{"formula": "substitutional Cl at the O site in amorphous InGaZnO4", "case": "at an O site originally bonded to Ga at 1.93 Å, Zn at 1.95 Å, Ga at 1.97 Å", "xc": "r2SCAN", "remark": "a learned potential made the glass; not checked against measurements; one site in one model", "Fermi level, counted upwards from the conduction band minimum, at which the ion takes two electrons and parts into a neutral O vacancy and a distant ion (charge +1) [eV]": 0.89}
{"formula": "reaction Ta((CH3)3CN)(N(CH3)2)2(NH2)* → Ta((CH3)3CN)(N(CH3)2)2* + NH2* on N-terminated ε-TaN(10-11)", "xc": "harmonic transition-state theory on rev-vdW-DF2", "remark": "this method missed its lab check on barriers; the barrier may be far too high, as the path may not begin at the reactant's lowest pose", "log10 of the forward rate constant in s⁻¹ (200 °C)": 4.7, "log10 of the forward rate constant in s⁻¹ (300 °C)": 6.3, "log10 of the forward rate constant in s⁻¹ (400 °C)": 7.4, "log10 of the backward rate constant in s⁻¹ (300 °C, per site at unit coverages)": -4.8}
{"formula": "gas-phase ligand exchange Ru(CH3)Cp(CO)2 + AlCl3 → RuCpCl(CO)2 + Al(CH3)Cl2", "xc": "transition-state theory with Eckart tunneling on PW6B95-D3(BJ)//ωB97X-D3(BJ)", "remark": "not checked against measurements", "log10 of the rate constant in cm³ molecule⁻¹ s⁻¹ (100 °C, high-pressure limit)": -18.9, "log10 of the rate constant in cm³ molecule⁻¹ s⁻¹ (200 °C, high-pressure limit)": -18.2, "log10 of the rate constant in cm³ molecule⁻¹ s⁻¹ (300 °C, high-pressure limit)": -17.6, "log10 of the rate constant in cm³ molecule⁻¹ s⁻¹ (400 °C, high-pressure limit)": -17.2}
{"formula": "aqueous-phase reaction of HF and CH3COOH with the silicon cluster model SiH(SiH3)2-SiH3 that breaks the Si–Si bond", "case": "3 further explicit waters, etchant at 1 mol/L, its parts already together, associative path", "xc": "ωB97M-V/SMD//B3LYP-D4", "remark": "this method missed its lab check", "Gibbs energy of the reactant complex relative to the separated reactants (25 °C) [kJ/mol]": 23.1}